First-principles data

We ran HSE06 with independent particles, at long wavelengths on Cu2ZnSiSe4 [Pmn21] and found that its static birefringence Δn (HSE06, IPA) is 0.062 and its independent-particle refractive index n(λ → ∞) from the HSE06 band structure is 2.59.
We ran HSE06 with independent particles, at long wavelengths on wurtzite zinc telluride and found that its static birefringence Δn (HSE06, IPA) is 0.026 and its independent-particle refractive index n(λ → ∞) from the HSE06 band structure is 2.63. Experimentally, ZnTe (cubic, F-43m) has a refractive index of 2.99 (at 633 nm).
We ran HSE06 with independent particles, at long wavelengths on AgMg2InTe4 [I-42m] and found that its static birefringence Δn (HSE06, IPA) is 0.023 and its independent-particle refractive index n(λ → ∞) from the HSE06 band structure is 2.49.
We ran HSE06 with independent particles, at long wavelengths on dirubidium chromate [Pnma] and found that its static birefringence Δn (HSE06, IPA) is 0.014 and its independent-particle refractive index n(λ → ∞) from the HSE06 band structure is 1.80. In experiments on it, the refractive index is 1.71 (orthorhombic, at 589 nm).
When Tl2FeF5 [P4/mmm] is calculated with HSE06 with independent particles, at long wavelengths, the static birefringence Δn (HSE06, IPA) is 0.004 and the independent-particle refractive index n(λ → ∞) from the HSE06 band structure is 1.69.
We ran HSE06 with independent particles, at long wavelengths on Ba<sub>2</sub>HfTiO<sub>6</sub> [P4/mmm] and found that its static birefringence Δn (HSE06, IPA) is 0.007 and its independent-particle refractive index n(λ → ∞) from the HSE06 band structure is 2.10.
When double perovskite lanthanum magnesium titanate is calculated with HSE06 with independent particles, at long wavelengths, the static birefringence Δn (HSE06, IPA) is 0.025 and the independent-particle refractive index n(λ → ∞) from the HSE06 band structure is 2.07.
When CuCrF<sub>6</sub> [R-3] is calculated with HSE06 with independent particles, at long wavelengths, the static birefringence Δn (HSE06, IPA) is 0.227 and the independent-particle refractive index n(λ → ∞) from the HSE06 band structure is 2.33.
When SrNi<sub>2</sub>F<sub>6</sub> [P-31m] is calculated with HSE06 with independent particles, at long wavelengths, the static birefringence Δn (HSE06, IPA) is 0.007 and the independent-particle refractive index n(λ → ∞) from the HSE06 band structure is 1.46.
We ran HSE06 with independent particles, at long wavelengths on ZnMo2O7 [P21] and found that its static birefringence Δn (HSE06, IPA) is 0.100 and its independent-particle refractive index n(λ → ∞) from the HSE06 band structure is 1.84.
We ran HSE06 with independent particles, at long wavelengths on TlPdF<sub>6</sub> [P-1] and found that its static birefringence Δn (HSE06, IPA) is 0.088 and its independent-particle refractive index n(λ → ∞) from the HSE06 band structure is 1.75.
When GdBiV2O8 [I-4m2] is calculated with HSE06 with independent particles, at long wavelengths, the static birefringence Δn (HSE06, IPA) is 0.192 and the independent-particle refractive index n(λ → ∞) from the HSE06 band structure is 2.10.